Calculations on monoclinic AlGeMgO6Y (C2, no. 5) with r2SCAN yield a density of 4.44 g/cc, an energy relative to the most stable decomposition products of 42 meV/atom and a cohesive energy E_c of 6.01 eV/atom.

Experimentally, AlCu (body-centered orthorhombic) has a density of 5.13 g/cm³. Calculations on monoclinic AlCu (P2/m, no. 10) with r2SCAN yield a density of 5.80 g/cc, an energy relative to the most stable decomposition products of 47 meV/atom, a cohesive energy E_c of 3.94 eV/atom and a total density of states (TDOS) at E_F of 0.23 per eV per atom.

Calculations on cubic In5LiSe8 (P4332, no. 212) with r²SCAN+rVV10 yield a density of 5.62 g/cc, an energy relative to the most stable decomposition products of 23 meV/atom and a cohesive energy E_c of 3.36 eV/atom.

With r2SCAN, we obtain for Hf3Os2Au2 (P4/mmm) a density of 17.72 g/cc, an energy relative to the most stable decomposition products of 59 meV/atom, a cohesive energy E_c of 6.68 eV/atom and a total density of states (TDOS) at E_F of 0.29 per eV per atom.